DFT results

polar o-phase (Pca21) Hf0.5Zr0.5O2 (111) layer between two grounded Pt (111) contacts, 8 cation planes, ordered alloy, fcc Pt strained to fit the film, single-domain abrupt model, P vs cubic fluorite, at the interface the polarization faces
functional: r2SCAN+rVV10
remark: not checked against measurements; an electrode reconstructed
areal density of contacts between oxygen in the film and platinum in the electrode: 4.4 per nm²
shortest O(film)–Pt(electrode) distance: 2.07 Å
⟨d⟩ of O(film)–Pt(electrode) contacts: 2.07 Å
areal density of contacts between hafnium in the film and platinum in the electrode: 13.3 per nm²
shortest Hf(film)–Pt(electrode) distance: 2.87 Å
⟨d⟩ of Hf(film)–Pt(electrode) contacts: 3.28 Å